Simulation summary

With DFT-HSE06, we obtain for CuLi3Br6 (#146) a reciprocal of the direction-averaged inverse hole effective mass of 0.823 mₑ and a largest local spin magnetic moment μ_spin of 0.654 μB.
With GLLB-SC, we obtain for Na2SrSe2 (P-3m1) (+2% biaxial strain in the (11-20) plane) (remark: doubtful) a reciprocal of the direction-averaged inverse hole effective mass of 0.855 mₑ.